HSE06 hybrid DFT gives the neutral zirconium vacancy (V$_{Zr}$) (site 1 of 7) in Zr$_7$C$_3$N$_4$ [No. 8] (42-atom simulation cell) an electronic DOS in a window of about ±0.4 eV centered on the Fermi energy of 0.203 states/eV per atom.